{"compound": "orthorhombic LaYO3", "space_group": "Pnma", "system": "(100) surface, 9.1 Å film", "method": "vdW-DF-cx", "computed min. direct gap [eV]": 3.278}
{"compound": "YTiNO2", "space_group": "I2_12_12_1", "system": "C(N) center, sublattice concentration 1/8", "method": "DFT-HSE06", "remark": "doubtful: it includes the strain energy of another functional's geometry", "ΔE_sub [eV]": 4.36}